DFT results

MACE-MPA-0 (machine-learned potential) run on BiAlO3 (R3m), +1.2% biaxial strain in the (0001) plane finished: E(ε) − E(0) = 3.545 meV atom⁻¹, average of the two in-plane principal stresses (tension taken as positive) = 3.939 GPa
MACE-MPA-0 (machine-learned potential) run on TiMoH (Cm), -1.6% biaxial strain in the (100) plane finished: E(ε) − E(0) = 5.862 meV atom⁻¹, average of the two in-plane principal stresses (tension taken as positive) = -5.029 GPa
PBE+D3(BJ) run on β-InSe (P63/mmc), +1.6% biaxial strain in the (0001) plane finished: E(ε) − E(0) = 3.350 meV atom⁻¹, average of the two in-plane principal stresses (tension taken as positive) = 1.114 GPa
PBEsol run on ordered HfSn0.5Si0.5O4 (I-4m2), +2% biaxial strain in the (001) plane finished: E(ε) − E(0) = 10.02 meV atom⁻¹, average of the two in-plane principal stresses (tension taken as positive) = 6.500 GPa
PET-OMat-S+D3(BJ) (machine-learned potential) run on Zn3SSe2 (P3m1), +1% uniaxial strain along [1-100] finished: E(ε) − E(0) = 0.568 meV atom⁻¹, uniaxial stress (+ tensile, − compressive) = 0.831 GPa
GFN1-xTB (tight binding) run on PtSe2, sheet, +4.8% biaxial strain in its plane finished: E(ε) − E(0) = 38.74 meV atom⁻¹, mean in-plane stress (σxx + σyy)/2 (negative in compression) = 3.010 N/m
MACE-MPA-0 (machine-learned potential) run on ordered NbAs0.5P0.5 (Imm2), -0.5% uniaxial strain along [100] finished: E(ε) − E(0) = 0.337 meV atom⁻¹, uniaxial stress (+ tensile, − compressive) = -1.312 GPa
CHGNet 0.3.0 (machine-learned potential) run on Si2C3 (I-4m2), -1.2% uniaxial strain along [001] finished: E(ε) − E(0) = 0.800 meV atom⁻¹, uniaxial stress (+ tensile, − compressive) = -2.137 GPa
PBEsol run on In2GaTe2Se (P3m1), -3% biaxial strain in the (0001) plane (remark: doubtful) finished: E(ε) − E(0) = 9.518 meV atom⁻¹
PBEsol run on AlTaSe2Te2, sheet, +3% uniaxial strain along a shortest lattice vector, other dimensions held (remark: doubtful) finished: E(ε) − E(0) = 3.615 meV atom⁻¹
GFN1-xTB (tight binding) run on ordered Ga0.2Al0.8As (Imm2), +1% uniaxial strain along [001], other dimensions held finished: E(ε) − E(0) = 0.598 meV atom⁻¹, uniaxial stress (+ tensile, − compressive) = 0.866 GPa
PBE run on HgB2TiO6 (R-3), -0.75% biaxial strain in the (0001) plane finished: E(ε) − E(0) = 1.026 meV atom⁻¹, average of the two in-plane principal stresses (tension taken as positive) = -2.012 GPa
MACE-MPA-0 (machine-learned potential) run on ilmenite-type CdSnO3, -1.5% biaxial strain in the (0001) plane finished: E(ε) − E(0) = 5.347 meV atom⁻¹, average of the two in-plane principal stresses (tension taken as positive) = -4.257 GPa
GFN1-xTB (tight binding) run on ordered In0.25Ga0.25Al0.5P (Pm), +4.5% shear strain between [001] and [100] finished: E(ε) − E(0) = 4.003 meV atom⁻¹, shear stress σs = 1.248 GPa
PBE run on ordered W0.75Mo0.25Si2 (Cmmm), +1% biaxial strain in the (100) plane finished: E(ε) − E(0) = 4.484 meV atom⁻¹, average of the two in-plane principal stresses (tension taken as positive) = 5.237 GPa
PET-OMat-S (machine-learned potential) run on ordered Ge0.5Si0.5O2 (C2221), -1% uniaxial strain along [001] finished: E(ε) − E(0) = 0.202 meV atom⁻¹, uniaxial stress (+ tensile, − compressive) = -0.400 GPa
PET-MAD-S 1.6 (machine-learned potential) run on MgZnO2 (Pmc21), +1.5% shear strain between [001] and [100] finished: E(ε) − E(0) = 0.433 meV atom⁻¹, shear stress σs = 0.731 GPa
PET-OMat-S (machine-learned potential) run on In5P3As2 (R3m), +2.4% biaxial strain in the (0001) plane, other dimensions held finished: E(ε) − E(0) = 12.29 meV atom⁻¹, average of the two in-plane principal stresses (tension taken as positive) = 2.804 GPa
PBEsol run on Cd2HfTiO6 (R3), +2% biaxial strain in the (0001) plane finished: E(ε) − E(0) = 9.664 meV atom⁻¹, average of the two in-plane principal stresses (tension taken as positive) = 6.575 GPa
PET-MAD-S 1.6 (machine-learned potential) run on Cs4SeS4 (P-43m), +3% biaxial strain in the (111) plane finished: E(ε) − E(0) = 4.585 meV atom⁻¹, average of the two in-plane principal stresses (tension taken as positive) = 0.646 GPa
r²SCAN+D3(BJ) run on ordered In0.75Ga0.25Te0.375Se0.625 (Pm), +2% biaxial strain in the (001) plane, other dimensions held finished: E(ε) − E(0) = 6.257 meV atom⁻¹, average of the two in-plane principal stresses (tension taken as positive) = 1.617 GPa
PBEsol run on ordered SnS0.2Se0.8 (R-3m), +0.5% biaxial strain in the (0001) plane finished: E(ε) − E(0) = 0.290 meV atom⁻¹, average of the two in-plane principal stresses (tension taken as positive) = 0.384 GPa
PET-MAD-S 1.6+D3(BJ) (machine-learned potential) run on WSTe, sheet, +0.5% biaxial strain in its plane finished: E(ε) − E(0) = 0.761 meV atom⁻¹, mean in-plane stress (σxx + σyy)/2 (negative in compression) = 0.744 N/m
EAM (force field) run on CoPt2Ni (Cmmm), +1% biaxial strain in the (010) plane finished: E(ε) − E(0) = 1.099 meV atom⁻¹, average of the two in-plane principal stresses (tension taken as positive) = 1.372 GPa